Computed values

According to r2SCAN+rVV10, CaTe₃O₈ (C2/c) has a shear modulus of 51 GPa and a Young's modulus of 126 GPa.
At the r2SCAN level, lutetium hafnate (Lu₂Hf₂O₇) (C2/m) shows a shear modulus of 29 GPa and a Young's modulus of 82 GPa.
According to r2SCAN, Li₇NbO₆ (P1) has a shear modulus of 63 GPa and a Young's modulus of 156 GPa.
According to r2SCAN, Ho₃Tm₂S₆ (C2/m) has a shear modulus of 54 GPa and a Young's modulus of 134 GPa.
At the r2SCAN level, Sc₃Fe₂Si₃ (Cmcm) shows a shear modulus of 85 GPa and a Young's modulus of 203 GPa.
At the r2SCAN+rVV10 level, Bi4In2S9 (P-3c1) shows a shear modulus of 21 GPa and a Young's modulus of 57 GPa.
According to r2SCAN+U, RbNiAsO₄ (R3̄) has a shear modulus of 27 GPa and a Young's modulus of 71 GPa.
According to r2SCAN+U, Gd3FeO6 (Cmc21) has a shear modulus of 60 GPa and a Young's modulus of 159 GPa.
According to r2SCAN+U+rVV10, AlVTe₂O₈ (P2₁/c) has a shear modulus of 40 GPa and a Young's modulus of 96 GPa.
At the r2SCAN+rVV10 level, ZrTeS (P3m1) shows a shear modulus of 21 GPa and a Young's modulus of 51 GPa.
According to r2SCAN, NdIr₂P₂ (P4/nmm) has a shear modulus of 90 GPa and a Young's modulus of 233 GPa.
According to r2SCAN+rVV10, Li3IrIn4 (I4/mmm) has a shear modulus of 40 GPa and a Young's modulus of 101 GPa.